orthorhombic BeIrY [Pnma, #62] by r2SCAN => cell volume per atom 16.8 Å^3/atom
rhombohedral Cl3Lu [R-3, #148] by HSE06+D3 => cell volume per atom 27.9 Å^3/atom
CuAuCl4 [P2/c] by r2SCAN+D4 => net spin moment 0.00 μB/atom
tetragonal Cl4Cs2Hg [I4/mmm, #139] by r2SCAN => net spin moment 0.00 μB/atom
NbMoBe4 [P63mc] by r2SCAN => net spin moment 0.00 μB/atom
chalcopyrite AgGaS2 by r2SCANh => net spin moment 0.00 μB/atom
monoclinic Cr2CuO7 [C2, #5] by r2SCAN+U => cell volume per atom 13.3 Å^3/atom
hexagonal perovskite Ba3NaO9Ru2 by r2SCAN => D_calc 6.00 g cm⁻³, energy relative to competing phases -11 meV per atom, cohesive energy 5.14 eV per atom, D(EF) 0.31 per eV per atom